Calculated properties

With G0W0@ωB97X-D3(BJ)//ωB97X-D3(BJ), we obtain for gaseous tBuI (name: tert-butyl iodide) (remark: not checked against measurements) a binding energy of occupied level 9 (counted from the highest, with levels of like energy grouped) of 21.0 eV, a binding energy of occupied level 10 (counted from the highest, with levels of like energy grouped) of 22.8 eV and a binding energy of occupied level 11 (counted from the highest, with levels of like energy grouped) of 26.1 eV.